First-principles data

Task: estimate the DFT (r2SCAN) result for an O atom (bonded to 1 In, 1 Ga and 1 Zn; 1.95 Å from the defect) at interstitial H (charge -1; as a hydroxyl; nearest metals In at 2.4 Å, In at 2.5 Å, Zn at 2.6 Å, Zn at 2.8 Å and Ga at 3.1 Å) in a-InGaZnO4 at a low density of 5.24 g/cm³ (remark: not checked against measurements; a learned potential made the glass; metals trap two of the electrons, and in HSE06 such forms are almost never as stable as charge +1; includes a lasting rearrangement of the glass; without the cell's charged background, about 0.2 eV higher per unit of positive charge; with the core hole its sign may differ).
Answer: initial-state contribution to the O 1s binding energy shift from the average over O atoms in the defect-free film -0.67 eV and initial-state oxygen 1s core-electron binding energy minus that of the same atom without the defect -0.43 eV